m-O2Zr, Hf atom occupying a Zr lattice site complexed with a Ga atom occupying a Zr lattice site, in the q = -1 charge state by r2SCAN meta-GGA => Bader charge of Zr (one atom 4.6 Å from the defect's centre) 2.66 e, Bader charge of Zr (one atom 5.2 Å from the defect's centre) 2.66 e